DFT results

Formula, Space group, Theory, Remark, Theoretical optical absorption onset relative to Eg [eV], Optical absorption edge at 10 μm⁻¹ (direct transitions only) [eV], Direct contribution to the absorption coefficient at 589 nm [per μm], Ideal PCE at 0.5 μm absorber thickness (direct transitions only) [%]
O₉Rh₂Sr₃, "R3̄c, No. 167", r2SCAN shifted to the HSE06 gap, -, 0.02, 2.20, 2.1, 20.4
AgO₄PtSc, "Imma, No. 74", r2SCAN shifted to the HSE06 gap, -, 0.30, 3.22, 0.00, 8.9
CsCoTiSe3, P21/m, r2SCAN+rVV10 shifted to the HSE06 gap, -, 0.12, 1.25, 27, 25.7
BrLuPo, "Pmmn, No. 59", r2SCAN shifted to the HSE06 gap + spin-orbit coupling, -, 1.01, 2.38, 2.7, 9.7
ordered Na₂AgAs₀.₅P₀.₅, "Amm2, No. 38", r2SCAN shifted to the HSE06 gap, -, 0.33, 1.75, 29, 26.7
S₄SnSr₂, "Cmmm, No. 65", r2SCAN+rVV10 shifted to the HSE06 gap, -, 0.31, 3.31, 0.71, 18.1
Na₂P₃, "Fmmm, No. 69", r2SCAN shifted to the HSE06 gap, -, 0.70, 1.73, 25, 12.2
CaPo₄Sc₂, "P2/m, No. 10", r2SCAN+rVV10 shifted to the HSE06 gap, -, 0.82, 1.80, 23, 11.8
BrFeI₂, "Imm2, No. 44", r2SCAN+U+rVV10 shifted to the HSE06 gap, -, 0.50, 2.25, 7.3, 16.1
As₃SbTe₆, "P2₁/m, No. 11", r2SCAN+rVV10 shifted to the HSE06 gap, -, 0.16, 1.17, 72, 19.4
AgPtO2, C2/m, r2SCAN shifted to the HSE06 gap, -, 0.70, 2.01, 17, 13.9
Co₂Cs₂O₆Pa, "P2₁/m, No. 11", r2SCAN+U shifted to the HSE06 gap, -, 0.53, 3.87, 0.00, 4.2
AuOSeY, "P4/nmm, No. 129", r2SCAN shifted to the HSE06 gap, -, 0.04, 2.25, 6.1, 30.9
Ni₄Sb₄Ti₃, "I4̄2m, No. 121", r2SCAN shifted to the HSE06 gap, -, 0.49, 1.63, 65, 17.7
Tl2NpBr6, P-31m, r2SCAN+rVV10 shifted to the HSE06 gap, -, 0.44, 3.64, 0.00, 7.0
C₉H₁₂Br₂CuN₄O₃, "P1̄, No. 2", r2SCAN+rVV10 shifted to the HSE06 gap, -, 0.01, 3.32, 0.00, 5.2
GaPSe₄, "C222₁, No. 20", r2SCAN+rVV10 shifted to the HSE06 gap, -, 0.58, 2.96, 0.00, 9.0
Ba3PdBi2, Pnma, r2SCAN shifted to the HSE06 gap + spin-orbit coupling, -, 0.04, 1.32, 38, 13.6
Y4OsCl4, C2/c, r2SCAN+rVV10 shifted to the HSE06 gap, -, 0.23, 1.87, 16, 27.2
Cs4UGe8O20, P21/c, r2SCAN+U shifted to the HSE06 gap, -, 2.60, 6.14, 0.00, 1.7
PtS₄V, "P1, No. 1", r2SCAN+rVV10 shifted to the HSE06 gap, -, 0.03, 1.82, 22, 32.0
AsCuSeTe, "R3m, No. 160", r2SCAN+rVV10 shifted to the HSE06 gap, -, 0.27, 1.07, 52, 16.0
Fe₂GaO₄, "C2/c, No. 15", r2SCAN+U shifted to the HSE06 gap, -, 0.07, 1.20, 1.8, 29.2
LaN₂Nd, "R3̄m, No. 166", r2SCAN shifted to the HSE06 gap, 4f levels left out, 0.00, 0.87, 21, 25.4
BiEu₂O₆V, "Cmc2₁, No. 36", r2SCAN shifted to the HSE06 gap, -, 0.07, 1.09, 5.0, 29.0
Li8Mn2Fe2O11, P1, r2SCAN+U shifted to the HSE06 gap, -, 0.12, 2.60, 0.00, 7.0
Li₂PSe₄Tl, "I4̄2m, No. 121", r2SCAN+rVV10 shifted to the HSE06 gap, -, 0.27, 3.25, 0.00, 13.7
InTe₃V, "P2₁/m, No. 11", r2SCAN+rVV10 shifted to the HSE06 gap, -, 0.20, 1.36, 25, 20.7
ErNa₃Sc₂Se₆, "C2/m, No. 12", r2SCAN shifted to the HSE06 gap, 4f levels left out, 0.75, 3.21, 0.00, 2.5
Bi₂KLi₄Tl, "P4/mmm, No. 123", r2SCAN shifted to the HSE06 gap, -, 0.36, 0.82, 62, 2.3
RbSm2CuSe4, Cmcm, r2SCAN+rVV10 shifted to the HSE06 gap, 4f levels left out, 0.35, 3.23, 1.2, 14.7
Ce₂Cs₃ScTe₆, "C2/m, No. 12", r2SCAN+rVV10 shifted to the HSE06 gap, -, 1.47, 3.80, 0.00, 3.7